Calculated properties

Within transition-state theory on HSE06-D3(BJ)//r2SCAN+rVV10 with a CCSD(T) cluster correction, the reaction N-SiH2Me* + NH3 → N-SiHMe(NH2)* + H2 (co-reactant's ligand exchange; following N-H* + SiH3Me → N-SiH2Me* + H2; the grafted Si is bonded to one NH of the surface) on β-Si3N4(0001) with 6.0 NH2 and 6.0 NH per nm² (1.50 nm² cell) (remark: r2SCAN+rVV10 missed its lab check on barriers) is found to have a common logarithm of the reaction rate in s⁻¹ per open site under 1 Torr of reactant gas at 100 °C of -18.5, a common logarithm of the reaction rate in s⁻¹ per open site under 1 Torr of reactant gas at 200 °C of -14.3, a common logarithm of the reaction rate in s⁻¹ per open site under 1 Torr of reactant gas at 300 °C of -11.6, a common logarithm of the reaction rate in s⁻¹ per open site under 1 Torr of reactant gas at 400 °C of -9.6, a log10 of the rate constant (s⁻¹) for reaction from the adsorbed state at 100 °C of -11.5 and a log10 of the rate constant (s⁻¹) for reaction from the adsorbed state at 200 °C of -6.6. Within HSE06 hybrid DFT, a near-interface Ge vacancy in HfO₂/Ge(001) (0.5 Å into the Ge from interface 1, the upper (001) face of Ge against HfO2, at a site bonded to 2 Ge + 2 O, Fermi level at the VBM of Ge, against Ge) (remark: one site in one model; includes a wider rearrangement of the stack; not converged with the cell's size; not checked against measurements) is found to have a ΔHf (q = -2) of 1.93 eV, a ΔHf (q = -3) of 2.78 eV and a ΔHf (q = -4) of 3.81 eV. Within PW6B95-D3(BJ)//ωB97X-D3(BJ), the reactant complex of the gas-phase reaction Ru(dmpd)2 + Si(OH)(NH2)3 → Ru(OSi(NH2)3)(dmpd) + Hdmpd (singlet; second reactant: a molecular model of a silanol on nitride; surface modeled: silicon nitride; Hdmpd: 2,4-dimethyl-1,3-pentadiene, dmpd: 2,4-dimethylpentadienyl) (remark: not checked against measurements) is found to have a relative enthalpy ΔH at 298 K (isolated reactants taken as zero) of -23.9 kJ/mol. an intermediate of the gas-phase reaction CoCp2 + Si(OH)3(Si(OH)3) → Co(Si(OH)3)Cp + Si(OH)3(cyclo[CHCHCHCHCH]) (doublet, whose only reacting bonds are the old Co-C and the new Co-Si; second reactant: a molecular model of an oxygen vacancy, which is an Si-Si bond; surface modeled: silica) was studied in r2SCAN-D4//ωB97X-D3(BJ) (remark: not checked against measurements), where its relative enthalpy ΔH at 298 K (isolated reactants taken as zero) equals -9.8 kJ/mol. Within rev-vdW-DF2//r2SCAN+rVV10, the reaction HI(g) → I(surface) + 1/2 H2(g) on Ru(101̄0) + 4.4 I/nm² (adsorbed on the bare surface) (0.92 nm^2 surface supercell) (remark: r2SCAN+rVV10 missed its lab check; r2SCAN+rVV10's magnetism here may be an artefact) is found to have a mean ΔE_rxn from zero up to this coverage of -2.46 eV. Within PBEsol ΔSCF on r2SCAN+rVV10 geometries, an N atom (bonded to 2 C and Ti, and to Ga of the surface; one of 2 alike) of intact adsorbed Ti(NMe2)4 on bare GaN(10-10) (coverage 1.01 per nm²) (remark: not checked against measurements; partly dissociated, with a bond stretched by over 18%) is found to have a N 1s core-level shift with respect to N bound to 2 C and Ti in gaseous Ti(NMe2)4 of 0.69 eV. diffusion of the pair of substitutional W and a vacancy on Ni sites along the (011) twin boundary in MnP-type NiSi was studied in r2SCAN meta-GGA (remark: not checked against measurements), where its defect segregation energy with respect to bulk NiSi (negative = bound) equals -0.47 eV. Within HSE06 on r2SCAN geometries, BP (F-43m) with 6.25% of the B atoms replaced by Mg (2.7×10²¹ cm⁻³) (periodic charge-neutral doping, pristine r2SCAN lattice constants, SOC not included) (remark: not checked against measurements; its carriers are neither clearly free nor bound; the valence band edge is ill-defined) is found to have a doping-induced shift of the lowest VBM-derived level of -1.136 eV, a spectral weight w of the lowest-lying state split from the VB edge of 27 %, a valence band edge shift due to doping (second split component from the bottom) of 0.647 eV and a spectral weight of the second-lowest VBM-derived level of 67 %. Rh on Ga's site in GaAlSb2 (P-4m2) (an ordered alloy) was studied in DD-RSH-CAM, where its d_min(Rh–Sb), q = +1 equals 2.54 Å, its off-centre displacement of the Rh atom at charge +1 equals 0.10 Å, its d_min(Rh–Sb), q = 0 equals 2.53 Å, its off-centre displacement of the Rh atom at charge 0 equals 0.28 Å, its d_min(Rh–Sb), q = -1 equals 2.60 Å and its off-centre displacement of the Rh atom at charge -1 equals 0.04 Å. the aqueous cleavage of the B-O bond of B(OH)2-OSi(OH)3 (a cluster model of borosilicate glass) by F⁻ (6 further explicit waters, etchant at 1 mol/L, associative path) was studied in PBE0-D3(BJ)/SMD//B3LYP-D4 (remark: this method missed its lab check), where its ΔG‡ at 25 °C (maximum rise in G from the reactants or any prior minimum) equals 54.4 kJ/mol and its log10 of the pseudo-first-order Eyring rate constant per bond in s⁻¹ at 25 °C and 1 mol/L etchant equals 3.3. Within HSE06 hybrid DFT, a phosphorus–phosphorus defect pair (P(Si)–P(Si)) in low quartz (SiO₂) (N↑ − N↓ equivalent to 1 μB at q = -1 and 0 μB at q = -2, higher-lying local minimum at q = -1) (remark: one charge is never the lowest (negative U)) is found to have a generalised configuration coordinate offset ΔQ between the -1 and -2 charge states of 8.81 amu^½ Å and a largest atomic displacement between the -1 and -2 charge states of 0.93 Å. Within r2SCAN on r2SCAN+rVV10 geometries, an N atom (bonded to 2 H and N, and to Hf of the surface; donating an H bond to F; one of 2 alike) of intact adsorbed N2H4 on fluorinated m-HfO₂(001) with 7.6 bridging F/nm² (coverage 0.95 × 10¹⁴ cm⁻²) (remark: one of several forms of this termination; the surface is metastable, as it has a lower form) is found to have a ground-state q_Bader(N) of -0.82 e, a final-state Bader charge of N, including the core-hole charge of -0.93 e, an extra electrons in the adsorbate's Bader volumes with the core hole relative to the ground state (overestimate of charge transfer) of 0.21 and a full span of initial-state N 1s XPS shifts within the set of like atoms (highest − lowest) of 0.10 eV. Within LAK on r2SCAN geometries, a Ga atom (bonded to 4 O at 1.80 to 1.89 Å) (the 2nd highest in coupling of 3 such) in amorphous mixed oxide of indium, gallium and zinc in the atomic proportions 1:1:2 (melt-quench model no. 8, without defects) (remark: such values missed their lab check; a learned potential made the glass) is found to have a ⁷¹Ga quadrupole coupling C_Q (eQV_zz/h) of -9.0 MHz. Ruthenium interstitial migration in theta-Al₂O₃ (C2/m, no. 12) (path: the lowest for long-range travel along one line, charge +1) was studied in r2SCAN meta-GGA (remark: the supercell may bias an open shell's anisotropy; a doubtful electronic state; not checked against measurements), where its minimum eigenvalue of ΔPij = Pij(saddle) − ⟨Pij(ground state)⟩, averaged over orientations, P being the elastic dipole tensor (positive for expansion) equals 0.2 eV, its middle principal value of the elastic dipole difference between the transition state and the orientational average of the ground state, positive for expansion equals 3.8 eV and its max. principal value of the migration dipole tensor, transition state minus orientational average of the ground state (> 0 for expansion) equals 5.2 eV. An O atom (bonded to 3 Ga; 3.92 Å from the defect) at interstitial H (charge -1; as H on metal; nearest metals Ga at 1.6 Å, Ga at 2.1 Å, In at 2.9 Å, Ga at 3.0 Å and Ga at 3.0 Å) in amorphous In-Ga oxide (In:Ga = 1:5) was studied in LAK on r2SCAN geometries (remark: such values missed their lab check; a learned potential made the glass; usually not the lowest form at this charge), where its oxygen-17 quadrupolar coupling C_Q equals 4.45 MHz. Within RPBE at r2SCAN's lattice, N on O's site next to N on O's site in cubic Y2O3 (Ia-3) (charge +2, C2 symmetry) is found to have a N-N bond distance at the defect site of 1.284 Å. Within PBEsol on HSE06 geometries, a substitutional yttrium impurity at the zirconium site in ZrSiO₄ (I4₁/amd, no. 141) (charge +1, spin 1, about C1 symmetry, nucleus: O with 1 Si at 1.66 Å and 2 Zr at 2.22 to 2.29 Å, 6.87 Å from the atom with the most spin) (remark: the sign means little, as η is near 1) is found to have a ¹⁷O CQ of 3.26 MHz. SiH₂ on Si-terminated Mo₃Si(110) with 17.7 F atoms per nm² preadsorbed (cell cross-section 1.35 nm^2) was studied in r2SCAN+rVV10//rev-vdW-DF2 (remark: the same calculation in rev-vdW-DF2 missed its lab check on clean surfaces; the surface itself rearranges; the layer rearranges into a higher form than its reference, and a lower one may exist; an adsorbed state may be short-lived), where its E_form using SiH₄ gas and H₂ gas as references equals 1.30 eV and its adsorption energy penalty vs. the clean surface (positive = weaker binding) equals 2.34 eV. An O atom (bonded to 4 In; 1.64 Å from the defect) at an O vacancy (charge +2; the missing O was bonded to 4 In; nearest metals In at 2.1 Å, In at 2.2 Å, In at 2.5 Å, In at 2.7 Å and In at 3.0 Å) in amorphous mixed oxide of indium, gallium and zinc in the atomic proportions 10:1:1 was studied in r2SCAN meta-GGA (remark: such values missed their lab check; a learned potential made the glass; includes a lasting rearrangement of the glass), where its oxygen-17 quadrupolar coupling C_Q equals 3.69 MHz and its asymmetry parameter η of the electric field gradient tensor equals 0.15. the reaction CH3CH2OH* → CH3CHOH* + H* on Mo(110) precovered with 2.7 CH2CHCH2 per nm² (1.12 nm² cell) was studied in harmonic transition-state theory on optB88-vdW//rev-vdW-DF2 (remark: the same calculation in rev-vdW-DF2 missed its lab check on clean surfaces' barriers; any barrier to entering the layer is left out), where its decadic logarithm of the reactive sticking coefficient at 300 °C in the absence of blocking by the layer equals -3.2. Within r2SCAN ΔSCF on r2SCAN+rVV10 geometries, an N atom (bonded to 2 C and Hf) of intact adsorbed Hf(NEtMe)4 on bare cubic TaN(100), distorted (coverage 0.65 per nm²) (remark: its lab check passed, but had no case like this; the thin slab distorts; the surface is metastable, as it has a lower form; the slab is probably too thin, so it may be 0.4 eV off; the hole is probably overscreened in this small cell; a charge-transfer final state, so the main line may lie higher) is found to have a binding energy of the N 1s photoemission line (zero at the Fermi level, calibrated using one measured line) of 399.09 eV, a N 1s relative binding energy (substrate line set to zero) of 0.67 eV and a final-state term of ΔEB(N 1s) relative to the substrate peak of 1.64 eV. CO on clean RuO₂(110) (molecularly adsorbed at 0.85 per nm²) was studied in vdW-DF2, where its shortest C-Ru bond length between adsorbate and surface equals 1.96 Å. thermal ALD, film: RuAl, starting surface: RuAl(110), mixed Al/Ru termination, pulse sequence: RuH₂(PF₃)₄, AlH(CH₃)₂ (doses: 10 Pa for 2 s then 100 Pa for 10 s, with 5 s purges) was studied in a mean-field microkinetic model on r2SCAN+rVV10//rev-vdW-DF2 (worse than guessing on published processes) (remark: this model missed its lab check; growth from the precursor alone may be false; the slab's lower magnetic state isn't used; the cycles deposit an excess of the co-reactant's metal, with solid C favoured; the co-reactant alone keeps depositing its own metal; the precursor alone deposits more if its residues can form a compound), where its net Al GPC at 200 °C equals 4.9 atoms/nm², its net Ru GPC at 200 °C equals 0.00 atoms/nm², its net Al GPC at 300 °C equals 400 atoms/nm² and its net Ru GPC at 300 °C equals 0.00 atoms/nm². gaseous SiOBr2 (name: dibromooxosilicon) was studied in binary-encounter-Bethe (BEB) theory on G0W0 levels//ωB97X-D3(BJ) (remark: not checked against measurements), where its 12 eV total electron ionisation (EI) cross-section equals 0.116 Å², its 15 eV total electron ionisation (EI) cross-section equals 1.68 Å², its 20 eV total electron ionisation (EI) cross-section equals 4.67 Å², its 30 eV total electron ionisation (EI) cross-section equals 8.54 Å², its 50 eV total electron ionisation (EI) cross-section equals 11.6 Å² and its 70 eV total electron ionisation (EI) cross-section equals 12.1 Å². t-ZrO₂(100) (space group P42/nmc) between Ta-terminated TaN(111) electrodes in short circuit (thickness 8 cation planes, lattice fixed to that of the polar phase, pseudocubic notation, in-plane fourfold axis along the long axis of the polar phase, rocksalt TaN electrodes matched to the film, abrupt single-domain) was studied in RPBE on r2SCAN+rVV10 geometries (remark: not checked against measurements; an electrode reconstructed; a band edge may be pinned at the Fermi level), where its out-of-plane E-field magnitude inside the film equals 1.1 MV/cm. Within LAK with a full core hole on r2SCAN geometries, an O atom (neighbours Zn at 1.91 Å (which has 4 O), Zn at 2.00 Å (4 O), Zn at 2.01 Å (4 O), Zn at 2.05 Å (4 O)) in amorphous In-Zn oxide (In:Zn = 1:5) (defect-free, quenched sample 2, 1 eV broadening, energy scale calibrated to ZnO's measured peak) (remark: not checked against measurements; a learned potential made the glass) is found to have an O K-edge absorption cross section at the 1st of 4 peaks of 1.04 Mb, an O K-edge XAS peak cross-section (peak 2 of 4) of 0.88 Mb, an absolute height of the 3rd of 4 oxygen K-edge absorption peaks of 0.50 Mb and a cross section at the 4th of 4 maxima in the O K-edge XANES of 0.50 Mb. Within DD-PBE0, Cl on O's site in amorphous InGaZnO4 (cooled at 3 K/ps) (remark: a learned potential made the glass; not checked against measurements; a lower hop is often missed; one hop doesn't show how mobile it is; the sites that gave a value needn't be typical) is found to have a σ over sites of the minimum single-hop migration barrier, Cl at q = +1 of 0.83 eV. Si₂Cl₆ on clean Si₀.₅Ge₀.₅(100), p(2×2) reconstruction with asymmetric (buckled) dimers (molecularly adsorbed at 0.82 per nm²) was studied in r2SCAN+rVV10 (remark: one random arrangement of the alloy; at best metastable, as a reacted form is lower in r2SCAN+rVV10), where its shortest Si-Ge bond length between adsorbate and surface equals 2.42 Å, its shortest Cl-Si bond length between adsorbate and surface equals 2.26 Å, its largest adsorption-induced change in Si-Cl bond length equals 0.305 Å and its largest Δd(Si-Si) on adsorption equals 0.146 Å. Within DFT-LDA, rock salt-type Al₀.₆₇Sc₀.₃₃N:Zn,Si (8.33% Zn, 8.33% Si, relative to all cations) (stress-free, Al₂₄Sc₁₆Si₄Zn₄N₄₈ SQS supercell, one configuration) (remark: the same calculation in r2SCAN+rVV10 missed its lab check) is found to have a total energy relative to the wurtzite structure of 87.2 meV per formula unit. Within ωB97M-V/SMD//B3LYP-D4, aqueous Si-O scission with H₂F₃⁻ as the etching species (Si(OSiH₃)(OH)F-OSiH₃ cluster for SiO₂) (with 3 extra explicit water molecules and 1 M etchant, via an associative route) (remark: this method missed its lab check) is found to have a ΔG‡ at 25 °C (maximum rise in G from the reactants or any prior minimum) of 34.9 kJ/mol, a log10 of the pseudo-first-order Eyring rate constant per bond in s⁻¹ at 25 °C and 1 mol/L etchant of 6.7 and a per-bond log_10(k_TST/L mol⁻¹ s⁻¹) at 25 °C in the dilute limit of 6.7. Within PBEsol ΔSCF on HSE06 geometries, an O atom (bonded to 1 Si at 1.65 Å and 2 Hf at 2.09 to 2.58 Å; 3.5 Å from the defect's centre; 0.9 Å into the amorphous SiO2 from the interface) at interstitial H (charge +1; 2.0 Å into the amorphous SiO2 from the interface) in a stack of non-crystalline Hf₀.₅Zr₀.₅O₂ layer over a non-crystalline SiO₂ underlayer (remark: atoms' shifts narrowly missed their lab check; one small model of the interface; includes this model's interface dipole) is found to have a core-hole screening part of the oxygen 1s XPS peak shift from the mean position inside the defect-free amorphous Hf₀.₅Zr₀.₅O₂ layer of 0.74 eV. An O atom (bonded to 4 Al at 1.81 to 2.13 Å; 2.3 Å from the defect's centre; 5.0 Å into the amorphous Al2O3 from the interface at the Si face (0001) of 4H-SiC) at an O vacancy (charge 0; 5.3 Å into the amorphous Al2O3 from the interface at the C face (000-1) of 4H-SiC) in a stack of Al₂O₃/4H-SiC(0001) interface was studied in HSE06 ΔSCF (remark: atoms' shifts narrowly missed their lab check; one small model of the interface; not converged with the cell's size), where its ΔEB(O 1s) referenced to the average line position inside the a-Al₂O₃ layer without the defect equals 0.25 eV.